Computed values

## Ba3Ca4O7 (Immm)
SCAN0 results
calculated smallest direct gap: 4.782 eV

## Cd6Se3TeS2 (P31m)
hybrid DFT (HSE06) results
frequency of the highest optical mode at Γ in the computed cell: 270.5 cm^-1
ΔH_mix relative to Cd2SeTe (P3m1) and Cd2SeS (P3m1): -3.258 meV/atom

## RbBiTe2 (R-3m)
B3LYP results
calculated smallest direct gap: 2.267 eV

## HfMoC2 (R3m)
DFT (PBEsol) results
mean density of states in a window of roughly ±0.2 eV centred on EF: 0.079 states/eV per atom

## Mg2CoCu3 (R-3m)
PET-OMat-S (machine-learned potential) results
ΔHf: -0.04 eV per atom

## KCdSbCl6 (P312), -2% biaxial strain in the (0001) plane
DFT (PBEsol) results
cell volume per atom: 30.3 Å^3/atom

## WTa2Ru5 (Fmm2)
DFT (PBEsol) results
Debye temperature ΘD from the average sound velocity: 295.6 K

## Cd5S2Te3 (I-4m2)
HISS results
calculated smallest direct gap: 1.758 eV